Simulation summary

According to r2SCAN+rVV10, the etch step (*O)3Si(CH3) + HF(g) + NH3(g) → (*O)2SiF(CH3) + *OH + NH3(g) (HF breaking the Si-O back bond, with NH3 as the proton's relay) on α-cristobalite SiO2(101) with 4.9 Si-CH3 per nm² (1.63 nm² cell) has a zero-point vibrational energy (ZPVE) correction to the coadsorption energy of the two unreacted molecules of 0.16 eV and a zero-point vibrational energy (ZPVE) correction to the reaction energy, with reactants and products at infinite separation of 0.11 eV.